Task: estimate the PBEsol on HSE06 geometries result for Al_{Ti} in tetragonal strontium titanium trioxide (charge 0, spin 1/2, about C1 symmetry, nucleus: Sr with 12 O at 2.65 to 2.86 Å, 2.79 Å from the atom with the most spin, mean of 2 alike) (remark: this charge is never the stable one; some of the distortion may be the host's own; the isotropic part lacks core polarization).
Answer: isotropic hyperfine interaction constant A_iso for ⁸⁷Sr 2.17 MHz and axial part (A∥ − A_iso)/2 of the ⁸⁷Sr hyperfine interaction -0.11 MHz